First-principles data

| Crystal | System | Theory | Remark | Result |
|---|---|---|---|---|
| Ge(111), with one H on each top Ge atom | etch step (*Ge)GeH2Cl + HF(g) → *GeH + GeH2ClF(g) (HF breaking the last Ge-Ge back bond), 1.25 nm² cell | transition-state theory on RPBE//r2SCAN+rVV10 | r2SCAN+rVV10 missed its lab check on barriers | log10 of the elementary-step rate per free surface site in s⁻¹ from the gas at p = 1 Torr and T = 25 °C -25.1; log10 of the elementary-step rate per free surface site in s⁻¹ from the gas at p = 1 Torr and T = 250 °C -13.1; log10 of the elementary-step rate per free surface site in s⁻¹ from the gas at p = 1 Torr and T = 600 °C -6.6 |
| α-cristobalite SiO2(101) with single silanols (one OH per surface Si) at 4.9 per nm² | reaction O-VCl3* + NH3 → O-VCl2(NH2)* + HCl (co-reactant's ligand exchange; following O-H* + VCl4 → O-VCl3* + HCl; the grafted V is bonded to one O and one OH of the surface), 1.63 nm² cell | transition-state theory on RPBE//r2SCAN+rVV10 | r2SCAN+rVV10 missed its lab check on barriers; a lower path may exist | common logarithm of the barrier-crossing frequency per free site, in s⁻¹, from the gas at 1 Torr and 300 °C -4.1; common logarithm of the barrier-crossing frequency per free site, in s⁻¹, from the gas at 1 Torr and 400 °C -3.2; log10 k (s⁻¹) for barrier crossing from the adsorbed state, 100 °C -9.5; log10 k (s⁻¹) for barrier crossing from the adsorbed state, 200 °C -4.9; log10 k (s⁻¹) for barrier crossing from the adsorbed state, 300 °C -1.9; log10 k (s⁻¹) for barrier crossing from the adsorbed state, 400 °C 0.2 |
| F-terminated Si(110) (one F per surface Si atom) | etch step F2(g) → F (on the site's own Si and its neighbour Si) + F (on the site's own Si), with the surface's Si-Si parted (the first reaction of F2 near the Si-Si back bond of (*Si)(*SiF)SiF2; once the site has reacted with 1 F2), 1.25 nm² cell | transition-state theory on rev-vdW-DF2//r2SCAN+rVV10 | r2SCAN+rVV10 missed its lab check on barriers; another bond may react more easily | log10 of the elementary-step rate per free surface site in s⁻¹ from the gas at p = 1 Torr and T = 25 °C 4.8; log10 of the elementary-step rate per free surface site in s⁻¹ from the gas at p = 1 Torr and T = 250 °C 4.3; log10 of the elementary-step rate per free surface site in s⁻¹ from the gas at p = 1 Torr and T = 600 °C 4.1 |
| β-Si3N4(0001) with a mixed termination of 6.0 NH2 nm⁻² and 6.0 NH nm⁻² | etch step (*N)SiF3 + H2S(g) → *NH + SiF3(SH)(g) (H2S breaking the last Si-N back bond; once the site has reacted with 2 HF; the site also has a dative bond), 1.50 nm² cell | transition-state theory on r2SCAN+rVV10 | this method missed its lab check on barriers; other bonds change too; the reference surface relaxed to a lower form | log10 of the elementary-step rate per free surface site in s⁻¹ from the gas at p = 1 Torr and T = 25 °C -11.9; log10 of the elementary-step rate per free surface site in s⁻¹ from the gas at p = 1 Torr and T = 250 °C -5.9; log10 of the elementary-step rate per free surface site in s⁻¹ from the gas at p = 1 Torr and T = 600 °C -2.5; log₁₀ of the surface reaction rate constant k (s⁻¹) from the adsorbed state at 25 °C -7.5; log₁₀ of the surface reaction rate constant k (s⁻¹) from the adsorbed state at 250 °C 0.7; log₁₀ of the surface reaction rate constant k (s⁻¹) from the adsorbed state at 600 °C 5.1 |